First-principles data

When S3TiY in Pnma, orthorhombic is calculated with r²SCAN+rVV10, the formation energy per atom is -2.01 eV/atom.